crystal  case  method  remark  result
(111) slab in vacuum with 5 cation layers cleaved from bulk cubic HfO2 (space group P-43m)  each surface carrying 4 added H2O per 44 Å²  one-shot HSE06 on r²SCAN+rVV10 orbitals and geometries  not checked against measurements; the film left that phase as it relaxed, and what it became depends on the search; some molecules are loosely bound and turn easily; sensitive to the arrangement of H; the k-mesh can miss a band edge  E_vac − E_VBM at the surface with the higher E_vac 6.89 eV; surface ionization potential on the side where the vacuum level lies lower 6.31 eV; χ (face with higher E_vac) 1.38 eV; EA (lower-vacuum-level face) 0.81 eV; theoretical electronic band gap (counting any surface states) 5.51 eV
a free-standing (110) film of 6 cation layers cut from non-polar orthorhombic (Pbcn) Hf0.5Zr0.5O2  indexed on a 5.0 × 5.7 × 5.2 Å cell, Hf and Zr in alternate planes, bare  one-shot HSE06 on r²SCAN+rVV10 orbitals and geometries  this method missed its lab check; the k-mesh can miss a band edge  mean bulk-based ionization potential (IP) of the top and bottom surfaces 7.67 eV
a free-standing (010) film of 6 cation layers cut from polar orthorhombic (Pca21) ZrO2  polar axis c, with 2 NH3 taken up on each face per 27 Å² cell  HSE06 on r²SCAN+rVV10 geometries  this method missed its lab check; sensitive to the arrangement of H; the k-mesh can miss a band edge  mean bulk-based ionization potential (IP) of the top and bottom surfaces 6.04 eV